1. Ba3Zn2Sn2Pb2 (space group Cm): HSE density of states within about 0.4 eV of the Fermi level 0.209 states/eV per atom, energy of mixing from Ba3Zn2Sn4 and Ba3Zn2Pb4 in the C2/m structure 5.612 meV/atom
2. Y6CoSn2 (space group P31m): HISS density of states within about 0.4 eV of the Fermi level 0.882 states/eV per atom
3. Ti3Mo2Co (space group P4/mmm), neutral Ti vacancy defect (Vac(Ti)) (14-fold site), 24-atom cell: GGA-PBEsol density of states within about 0.4 eV of the Fermi level 1.156 states/eV per atom, spin polarisation near the Fermi level -1.00 %, net spin moment of the cell 1.41 μB, largest spin moment on one atom 0.436 μB
4. YbPdBi (space group F-43m), neutral Yb-on-Bi antisite, 24-atom cell: r²SCAN+SOC density of states within about 0.4 eV of the Fermi level 4.155 states/eV per atom
5. Y2TeS (space group P63/mmc), neutral interstitial Te (Te(i)), 32-atom cell: r²SCAN density of states within about 0.4 eV of the Fermi level 0.313 states/eV per atom
6. SnSi3 (space group Pm): GGA-PBEsol density of states within about 0.4 eV of the Fermi level 0.150 states/eV per atom
7. C15 NbCo2 (space group Fd-3m), Pt on the Nb site (Pt(Nb)), 1 in 8: GGA-PBEsol density of states within about 0.4 eV of the Fermi level 1.462 states/eV per atom, spin polarisation near the Fermi level -9.16 %, net spin moment of the cell 4.467 μB, largest spin moment on one atom 0.318 μB
8. Fe7Ir (space group I4/mmm), neutral Fe-on-Ir antisite, 32-atom cell: optB86b-vdW density of states within about 0.4 eV of the Fermi level 0.930 states/eV per atom, spin polarisation near the Fermi level 20.17 %, net spin moment of the cell 69.41 μB, largest spin moment on one atom 2.419 μB
9. BaRh6Ge4 (space group P-6m2): SOGGA density of states within about 0.4 eV of the Fermi level 0.438 states/eV per atom
10. Sc4SnBiN2 (space group P-6m2): HSE density of states within about 0.4 eV of the Fermi level 0.377 states/eV per atom
11. LaYAgAl (space group F-43m), neutral La vacancy defect (Vac(La)), 32-atom cell: revTPSS density of states within about 0.4 eV of the Fermi level 0.920 states/eV per atom
12. Au2Cu2SnSb (space group I4mm), neutral Sn on the Sb site (Sn(Sb)), 30-atom cell: r²SCAN+SOC density of states within about 0.4 eV of the Fermi level 0.315 states/eV per atom
13. Zr3In (space group I4/mmm), Ta substituting for Zr (site 1 of 2), 1 in 27: r²SCAN+SOC density of states within about 0.4 eV of the Fermi level 0.895 states/eV per atom
14. Ru2Al3 (space group I4/mmm), Ta substituting for Ru, 1 in 10: mBEEF density of states within about 0.4 eV of the Fermi level 0.271 states/eV per atom
15. Y2RhNi3Ga4 (space group C222): HSE density of states within about 0.4 eV of the Fermi level 0.465 states/eV per atom
16. La2Pt3Sn (space group P63/mmc): GGA-PBEsol density of states within about 0.4 eV of the Fermi level 0.712 states/eV per atom
17. MoAl5 (space group R-3c): r²SCAN+SOC density of states within about 0.4 eV of the Fermi level 0.247 states/eV per atom
18. LaRh2CoB (space group P4/mmm), neutral Rh vacancy defect (Vac(Rh)), 30-atom cell: GGA-PBEsol density of states within about 0.4 eV of the Fermi level 0.645 states/eV per atom, spin polarisation near the Fermi level -38.01 %, net spin moment of the cell 3.414 μB, largest spin moment on one atom 0.679 μB
19. A15 Cr3Ge, Ag on the Cr site (Ag(Cr)), 1 in 24: r²SCAN density of states within about 0.4 eV of the Fermi level 0.784 states/eV per atom
20. In5Ga3Te8 (space group I4/mmm), neutral H in an interstitial position (H(i)), 32-atom cell: vdW-DF2 density of states within about 0.4 eV of the Fermi level 0.395 states/eV per atom
21. HfNiAl (space group P-62m), neutral Ni vacancy defect (Vac(Ni)) (9-fold site), 27-atom cell: GGA-PBEsol density of states within about 0.4 eV of the Fermi level 0.554 states/eV per atom
22. MnFe4Ni15 (space group P4/mmm): r²SCAN+rVV10 density of states within about 0.4 eV of the Fermi level 0.568 states/eV per atom, spin polarisation near the Fermi level -47.49 %, largest spin moment on one atom 3.648 μB
23. CuGeAsS (space group R3m), P on the As site (P(As)), 25% P: v2-sregTM density of states within about 0.4 eV of the Fermi level 0.109 states/eV per atom
24. NbRh (space group P4/mmm), Pd on the Rh site (Pd(Rh)), 25% Pd: PBEsol+SOC density of states within about 0.4 eV of the Fermi level 0.835 states/eV per atom
25. L12 TiRh3, Mg on the Rh site (Mg(Rh)), 1 in 24: GGA-PBEsol density of states within about 0.4 eV of the Fermi level 0.888 states/eV per atom
26. L12 Pt3Ag (space group Pm-3m), Ir on the Ag site (Ir(Ag)), 1 in 8: HSE density of states within about 0.4 eV of the Fermi level 0.702 states/eV per atom
27. Y3RhIn2Al3 (space group P31m): SG4 density of states within about 0.4 eV of the Fermi level 0.441 states/eV per atom
28. HfZrTi2Si8 (space group Pm): optB88-vdW density of states within about 0.4 eV of the Fermi level 0.284 states/eV per atom
29. ikunolite (Bi4S3) (space group R-3m), neutral Bi interstitial, 28-atom cell: HSE06+D3(BJ) density of states within about 0.4 eV of the Fermi level 0.159 states/eV per atom
30. CaIrCoSi2 (space group I-4m2), neutral Ca on the Ir site (Ca(Ir)), 25-atom cell: r²SCAN density of states within about 0.4 eV of the Fermi level 0.489 states/eV per atom
31. Co2Pt2Ni3 (space group C2/m), neutral O in an interstitial position (O(i)), 28-atom cell: r²SCAN density of states within about 0.4 eV of the Fermi level 0.893 states/eV per atom, spin polarisation near the Fermi level -69.40 %, net spin moment of the cell 28.64 μB, largest spin moment on one atom 2.121 μB
32. Fe4Pt3Ni (space group C2/m): GGA-PBEsol density of states within about 0.4 eV of the Fermi level 0.800 states/eV per atom, spin polarisation near the Fermi level -25.03 %, shear modulus (Hill average) 102.7 GPa, Young's modulus (Hill average) 267.9 GPa, largest spin moment on one atom 2.840 μB, Poisson's ratio (Hill average) 0.304